Calculated properties

Q: What does PBEsol give for the (11-20) surface of RbKZn2P2 (space group P-3m1) (thickness t = 6.1 Å)?
A: The CBM depth below vacuum is 2.8 eV.

Q: What does r2SCAN give for the (100) surface of CuIrS2 (space group P2/m) (thickness t = 17.7 Å)?
A: The CBM depth below vacuum is 3.5 eV.

Task: estimate the HSE12 result for a (11-20)-oriented film of MgCu2Se2 (thickness ≈ 8 Å, indices referred to the ordered cell, S substituted for the outermost Se).
Answer: CBM depth below vacuum 3.3 eV

Q: What does sX-LDA give for the (100) surface of AgCuS (space group Pnma) (15.9 Å film)?
A: The CBM depth below vacuum is 3.1 eV.